{"formula": "hexagonal TaSi", "sg": "P-6m2, #187", "case": "cell parameters taken from TaAs", "xc": "SCAN", "near-Fermi-level density of states (DOS, window half-width ≈ 0.2 eV) [states/eV per atom]": 1.046, "Fermi velocity averaged over the Fermi surface [10⁵ m/s]": 2.940}
{"formula": "TaTiW2", "sg": "Fm-3m", "xc": "optB88-vdW", "C44 [GPa]": 60.20, "ν (Hill average)": 0.378, "speed of sound (longitudinal, polycrystalline) [km s⁻¹]": 4.469, "polycrystalline transverse sound velocity [km s⁻¹]": 1.980, "ΘD (elastic) [K]": 261.2}
{"formula": "tetragonal magnesium indium telluride", "sg": "I4/m, #87", "xc": "LDA", "ΔEf [eV/atom]": -0.36}
{"formula": "Ba3SrNb2O9", "sg": "P-3m1", "case": "-1.5% biaxial strain in the (10-10) plane", "xc": "HSE06", "calculated direct band gap [eV]": 4.592, "strain energy [meV atom⁻¹]": 3.873, "mean biaxial stress (tension positive) [GPa]": -2.672}
{"formula": "In2GaP2Sb", "sg": "P3m1", "xc": "r2SCAN", "frequency of the lowest Γ-point optical mode (negative values denote imaginary frequencies) [1/cm]": 37.57}
{"formula": "trigonal K2PbSnSb2", "sg": "P3m1, #156", "xc": "r2SCAN", "V/N [Å3/atom]": 37.5}
{"formula": "MgCd3Se4", "sg": "P3m1", "xc": "PET-OMat-S (machine-learned potential)", "V/N [Å3/atom]": 29.2}
{"formula": "monoclinic K2CaSn2S4", "sg": "C2/m, #12", "case": "(100)-plane biaxial strain: +3.6%, cell clamped out of plane", "xc": "r2SCAN0+SOC", "calculated band gap [eV]": 2.32}